DFT results

DFT-LDA run on orthorhombic S₂Si in No. 72, germanium incorporated on the sulfur sublattice (Ge_S), on 1 of 24 sublattice sites (remark: doubtful: it includes the strain energy of another functional's geometry) finished: substitution energy E_sub = 2.7 eV
DFT (PBEsol) run on Ge₄Ir in No. 152, calcium incorporated on the iridium sublattice (Ca_Ir), on 1 of 6 sublattice sites finished: substitution energy E_sub = 2.2 eV
DFT-LDA run on N₅Sc₄Y in No. 166, oxygen incorporated on the nitrogen sublattice (O_N) (site 1 of 3), on 1 of 15 sublattice sites (remark: doubtful: it includes the strain energy of another functional's geometry) finished: substitution energy E_sub = -3.2 eV
r²SCAN+SOC run on MgO₆Pt₃ in No. 65, calcium incorporated on the magnesium sublattice (Ca_Mg), on 1 of 6 sublattice sites (remark: doubtful: it includes the strain energy of another functional's geometry) finished: substitution energy E_sub = -1.0 eV
MS1 run on A15 AuV₃, molybdenum incorporated on the gold sublattice (Mo_Au), on 1 of 8 sublattice sites (remark: doubtful: it includes the strain energy of another functional's geometry) finished: substitution energy E_sub = 0.2 eV
HSE06 hybrid DFT run on AlRu₄Ta₃ in No. 123, germanium incorporated on the aluminum sublattice (Ge_Al), on 1 of 4 sublattice sites finished: substitution energy E_sub = 1.3 eV
HSE06 hybrid DFT run on C₆NbSi₃Ta₂ in No. 156, germanium incorporated on the carbon sublattice (Ge_C) (site 6 of 6), on 1 of 24 sublattice sites finished: substitution energy E_sub = 3.1 eV
r²SCAN+SOC run on B₂CuIr₅Mg₂ in No. 127, platinum incorporated on the iridium sublattice (Pt_Ir) (4-fold site), on 1 of 20 sublattice sites (remark: doubtful: it includes the strain energy of another functional's geometry) finished: substitution energy E_sub = -0.1 eV
r2SCAN meta-GGA run on C38-type AlGeMn, vanadium incorporated on the manganese sublattice, on 1 of 8 sublattice sites finished: substitution energy E_sub = -0.2 eV
DFT-LDA run on ZrGe in Pnma, As substituting for Ge, 1 in 16 (remark: doubtful: it includes the strain energy of another functional's geometry) finished: substitution energy E_sub = -0.2 eV
r2SCAN meta-GGA run on InSb-IV in No. 63, nickel incorporated on the indium sublattice (Ni_In) (site 1 of 2), on 1 of 12 sublattice sites (remark: doubtful: it includes the strain energy of another functional's geometry) finished: substitution energy E_sub = 0.9 eV
r²SCAN+SOC run on Be2SnSiAs4 in I-4, Mg substituting for Be (site 2 of 2), 1 in 10 (remark: doubtful: it includes the strain energy of another functional's geometry) finished: substitution energy E_sub = -0.4 eV